tetragonal BiCu₃Se₄ (110) surface [I-42m, #121], outermost layer half a plane of Se, subsurface BiCuSe₂; r2SCAN; workfunction: 4.90 eV
cubic TaW₇ (110) surface [Im-3m, #229], outermost layer 4 W, subsurface TaW₃; r2SCAN; workfunction: 4.83 eV
trigonal Pd₂In₃ (10-10) surface [P-3m1, #164], outermost layer In, subsurface PdIn; r2SCAN; workfunction: 4.15 eV
tetragonal Pt₈In₂As (100) surface [P4/mmm, #123], outermost layer Pt₃In₂, subsurface Pt₅As; r2SCAN; workfunction: 4.49 eV